Simulation summary

According to optB88-vdW//rev-vdW-DF2, the elementary step Al(CH3)2ClF* → Al(CH3)2Cl* + F* at the Al/Rh-terminated (110) surface of RhAl (remark: this method puts whole depositions too far uphill) has a ΔE of reaction with adsorbates at infinite separation of 0.49 eV.
According to optB88-vdW//rev-vdW-DF2, IrCl(CO)* decomposition to IrCl* + CO* on an Si-terminated IrSi(011) slab with axes labelled so that b < a < c (remark: this method puts whole depositions too far uphill) has a ΔE of reaction with adsorbates at infinite separation of 0.57 eV.
At the rev-vdW-DF2 level, the decomposition of adsorbed Ir(acac)(CO) to adsorbed Ir(CO) and adsorbed acetylacetonate on the (111) surface of iridium (acac: acetylacetonate) (remark: this method puts whole depositions too far uphill) shows a ΔE of reaction with adsorbates at infinite separation of 0.37 eV.
According to r2SCAN+rVV10//rev-vdW-DF2, the reaction Ti(N(CH3)2)2(NH2)* → Ti(N(CH3)2)2* + NH2* on N/Ti-terminated TiN(100) (remark: this method puts whole depositions too far uphill) has a ΔE of reaction with adsorbates at infinite separation of 0.97 eV.
According to optB88-vdW//r2SCAN+rVV10, the reaction Hf(NMe2)4 → C8H23HfN4* + H* (by C-H scission; Hf(NMe2)4 = tetrakis(dimethylamido)hafnium) at a full inhibitor layer of butanethiol (bound by BuSH → C4H9S* + H*; 5.1 per nm²) on clean C54-TiSi2(001) (in-plane cell area 1.57 nm²) (remark: not checked against measurements; a product has no bond to the surface, and might desorb; the slab has a lower form) has a ΔE_rxn (separated reactants → adsorbed products) of 1.16 eV.
At the r2SCAN+rVV10 level, the reaction Ru(dmbd)(CO)3 → Ru(dmbd)(CO)2* + CO (Ru(dmbd)(CO)3 = tricarbonyl(2,3-dimethylbutadiene)ruthenium) at a full inhibitor layer of acetylacetone (enol) (bound by Hacac + NH2* → C5H7O2* + NH3; 3.4 per nm²), less one molecule per cell, on a-Si3N4 slab terminated by NH2 (4.3 nm⁻²) and NH (4.3 nm⁻²) (in-plane cell area 1.16 nm²) (remark: not checked against measurements; a spectator ligand has slipped on or left its metal; its edge-sharing tetrahedra may be unusually reactive; one patch of a glass that a learned potential made; the slab has a lower form) shows an energy of the separated products relative to the separated reactants of 2.25 eV.
At the ωB97M-V//r2SCAN+rVV10 with a CCSD(T) cluster correction level, the reaction Cl* + H* → HCl(g) (recombinative desorption) with one atom from each of two neighbouring top atoms that aren't dimerised (GeH-Cl and GeH-H) on otherwise H-terminated Si(001)-(2×1) (in-plane supercell area 2.36 nm²) (remark: not checked against measurements; the surface rearranged as it relaxed) shows a reaction energy including product desorption of 0.40 eV, a ΔE_rxn (adsorbed products, before desorption) of 0.25 eV and a ΔE_des of the gaseous product of 0.15 eV.
At the RPBE//rev-vdW-DF2 level, SiBr4(a) → SiBr3(a) + Br(a) on the Si-terminated (110) face of Mo3Si (remark: not checked against measurements) shows a ΔE of reaction with adsorbates at infinite separation of -1.33 eV.
At the r2SCAN+rVV10//rev-vdW-DF2 level, the reaction Ru(MeCp)* → Ru(cyclo[C(CH2)CHCHCHCH])* + H* on Ru(0001) (remark: this method puts whole depositions too far uphill) shows a ΔE of reaction with adsorbates at infinite separation of -0.21 eV.
According to optB88-vdW//rev-vdW-DF2, HCHO(a) → HCO(a) + H(a) on the Si-terminated (111) face of NiSi2 (remark: not checked against measurements) has a ΔE of reaction with adsorbates at infinite separation of 0.56 eV.
According to optB88-vdW//rev-vdW-DF2, the reaction H2O* + Cl* → HCl* + OH* on Al-terminated γ-TiAl(110) (remark: not checked against measurements) has a ΔE of reaction with adsorbates at infinite separation of 0.33 eV.
According to optB88-vdW//rev-vdW-DF2, the reaction SiCl2N(CH3)2* → SiClN(CH3)2* + Cl* on Si-terminated ZrSi2(021) (axes c < a < b) (remark: not checked against measurements) has a ΔE of reaction with adsorbates at infinite separation of -0.50 eV.
According to optB88-vdW//r2SCAN+rVV10, the reaction [C4H12NSi]* + Mo(PhEt)2 → [C4H12NSi]Mo(PhEt)* + PhEt (Mo(PhEt)2 = bis(ethylbenzene)molybdenum) at a full inhibitor layer of bis(dimethylamino)dimethylsilane (bound by SiMe2(NMe2)2 + H* → SiC4H12N* + C2H7N; 2.1 per nm²) on amorphous SiO2 with 4.1 OH per nm² (1.45 nm² cell) (remark: not checked against measurements; one patch of a glass that a learned potential made; the slab has a lower form) has an energy of the separated products relative to the separated reactants of 1.59 eV.
At the r2SCAN+rVV10//rev-vdW-DF2 level, the elementary step Ni(CH2CHCH2)2* → Ni(CH2CHCH2)(CH2CHCH)* + H* at the Al/Ni-terminated (110) surface of NiAl (remark: this method puts whole depositions too far uphill) shows a ΔE of reaction with adsorbates at infinite separation of -0.69 eV.
According to RPBE//r2SCAN+rVV10, the reaction ZrCl4 → ZrCl3* + Cl* on clean tungsten (110) surface (in-plane cell area 1.13 nm²) (remark: not checked against measurements) has a ΔE_rxn (separated reactants → adsorbed products) of -1.00 eV.
According to HSE06-D3(BJ)//r2SCAN+rVV10, the reaction Ru(tmm)(CO)3 → Ru(tmm)(CO)2* + CO (Ru(tmm)(CO)3 = tricarbonyl(trimethylenemethane)ruthenium) at a full inhibitor layer of acetic acid (bound by AcOH + OH* → C2H3O2* + H2O; 4.1 per nm²), less one molecule per cell, on amorphous TiO2 with 4.1 OH per nm² (1.46 nm² cell) (remark: not checked against measurements; one patch of a glass that a learned potential made) has a ΔE_rxn (separated reactants → adsorbed products) of 0.41 eV and an energy of the separated products relative to the separated reactants of 0.73 eV.
According to RPBE//rev-vdW-DF2, the reaction CH2NC* + O* → CHNC* + OH* on Ni(111) (remark: not checked against measurements) has a ΔE of reaction with adsorbates at infinite separation of 0.80 eV.
According to r2SCAN+rVV10//rev-vdW-DF2, the elementary step AlClI* → AlI* + Cl* at the Al/Ir-terminated (110) surface of IrAl (remark: this method puts whole depositions too far uphill) has a ΔE of reaction with adsorbates at infinite separation of 0.30 eV.
According to RPBE//rev-vdW-DF2, the reaction Ta(CH3O)5* + H* → Ta(CH3O)4* + CH3OH* on Si-terminated TaSi2(10-12) (remark: this method puts whole depositions too far uphill) has a ΔE of reaction with adsorbates at infinite separation of -0.63 eV.
According to optB88-vdW//rev-vdW-DF2, the reaction AlCpCl2* → AlCl2* + (Cp)* on Al-terminated Al3Ti(110) (remark: this method puts whole depositions too far uphill) has a ΔE of reaction with adsorbates at infinite separation of 0.25 eV.
At the optB88-vdW//rev-vdW-DF2 level, the reaction Mo(N(CH3)2)* + H* → Mo* + HN(CH3)2* on Mo(321) (remark: this method puts whole depositions too far uphill) shows a ΔE of reaction with adsorbates at infinite separation of 0.83 eV.
According to HSE06-D3(BJ)//r2SCAN+rVV10, the reaction H* + H* → H2(g) (recombinative desorption) at neighbouring atoms of two dimers in one row (Si-H and C-H) on otherwise clean Si(001)-(2×1) surface (in-plane supercell area 2.36 nm²) (remark: not checked against measurements; a state with two lone dangling bonds may have a lower, spin-polarized form) has a reaction energy including product desorption of 2.01 eV, a ΔE_rxn (adsorbed products, before desorption) of 1.94 eV and a ΔE_des of the gaseous product of 0.07 eV.
At the rev-vdW-DF2//r2SCAN+rVV10 level, the etch step *CuBr + *Br → CuBr2(g) (the Cu is an adatom, and takes Br from the terrace) on Cu(100) with its terrace covered by 3.9 Br per nm² (1.01 nm² slab cell) (remark: not checked against measurements) shows a surface reaction energy before product desorption of -0.13 eV.
According to rev-vdW-DF2, the reaction Pt(cyclo[CH2CH2CHCHCH2CHCHCH])* → Pt* + cyclo[CH2CH2CHCHCH2CHCHCH]* on Si-terminated PtSi(011) (axes b < a < c) (remark: this method puts whole depositions too far uphill; the surface itself rearranges) has a ΔE of reaction with adsorbates at infinite separation of 0.73 eV.